First-principles data

crystal; case; functional; remark; result
α-cristobalite SiO2(101) with 4.9 single silanols per nm²; "reaction La-O-H* + AlMe3 → La-O-AlMe2* + CH4 (next cycle's ligand exchange; following O-H* + LaCp3 → O-La(C5H5)2* + CpH and then O-La(C5H5)2* + H2O → O-La(C5H5)(OH)* + CpH and then O-La(C5H5)(OH)* + H2O → O-La(OH)2* + CpH; the grafted La is bonded to two O and two OH of the surface), 1.63 nm² cell"; r2SCAN+rVV10; the starting surface has a lower form; "E_HOMO (slab, vs. vacuum, after reaction, any gas product removed) -6.36 eV; E_LUMO of the reacted slab vs. vacuum (any gas-phase product removed) -1.32 eV; change in outward dipole moment per cell from the pre-reaction to the post-reaction surface (any gaseous product removed) 0.06 e Å"
Ge(100)-(2×1), with one OH and one H on each dimer, and every OH on the same side of the row; etch step (*Ge)2(*GeH)Ge(OH) + H2O(g) + H2O(g) → (*Ge)(*GeH)Ge(OH)2 + *GeH + H2O(g) (H2O breaking the Ge-Ge back bond, with a second H2O as the proton's relay), at the Ge that starts bonded to O at 1.80, Ge at 2.44, Ge at 2.45 and Ge at 2.52 Å, whose 2.45 Å bond breaks, 1.28 nm² cell; r2SCAN+rVV10; its k-points omit Γ, so the gap may be too wide; "E_HOMO − E_vac of the slab before reaction -5.08 eV; vacuum-referenced lowest unoccupied eigenvalue of the slab prior to the step -3.68 eV; highest occupied eigenvalue of the reacted slab, referenced to the vacuum level, with no gas-phase products present -5.11 eV"
(0001) face of β-Si3N4 bearing 6.0 NH2 and 6.0 NH per 100 Å²; reaction N-H* + SiH3Cl → N-SiH3* + HCl (first ligand exchange), lateral cell size 1.50 nm²; r2SCAN+rVV10; -; "E_HOMO − E_vac of the slab before the reaction step -4.24 eV; lowest unoccupied eigenvalue of the slab prior to the step (E_vac = 0) -0.54 eV; E_HOMO (slab, vs. vacuum, after reaction, any gas product removed) -4.53 eV; E_LUMO of the reacted slab vs. vacuum (any gas-phase product removed) -0.65 eV"